Computed values

gas-phase dissociation Ni(OH)(hfac)⁺ → Ni(hfac) + OH⁺, hfac: hexafluoroacetylacetonato; ωB97M-V//ωB97X-D3(BJ) (remark: not checked against measurements; a ground state's spin is unsure; spin-contaminated); dissociation energy at 0 K: 6.61 eV
the gas-phase dissociation Cr(CO)5(OH2)⁺ → Cr(CO)4(OH2)⁺ + CO; ωB97M-V//ωB97X-D3(BJ) (remark: not checked against measurements; far from the other functionals; the double hybrid and the other functionals disagree; a ground state's spin is unsure); dissociation energy at 0 K: 0.97 eV
gas-phase dissociation SeH(NEt2)⁺ → SeH⁺ + NEt2; ωB97M-V//ωB97X-D3(BJ) (remark: not checked against measurements; the ion is at best metastable); dissociation energy at 0 K: 4.23 eV
gas-phase decomposition of the PCl₂(NiPr₂)⁻ anion to NiPr₂⁻ and neutral PCl₂; ωB97M-V//ωB97X-D3(BJ) (remark: not checked against measurements); dissociation energy at 0 K: 3.17 eV
gas-phase dissociation MgCp(iPr)⁻ → MgCp⁻ + iPr; ωB97M-V//ωB97X-D3(BJ) (remark: not checked against measurements; the ion is at best metastable); dissociation energy at 0 K: 1.14 eV
gas-phase dissociation VCl3(OSiMe3)⁺ → VCl2(OSiMe3) + Cl⁺; ωB97M-V//ωB97X-D3(BJ) (remark: not checked against measurements); dissociation energy at 0 K: 7.49 eV
gas-phase dissociation MgPh2⁺ → MgPh⁺ + Ph; ωB97M-V//ωB97X-D3(BJ) (remark: not checked against measurements); dissociation energy at 0 K: 1.83 eV
gas-phase dissociation WCl4(OiPr)2⁻ → WCl3(OiPr)2 + Cl⁻; ωB97M-V//ωB97X-D3(BJ) (remark: not checked against measurements; far from the other functionals); dissociation energy at 0 K: 2.43 eV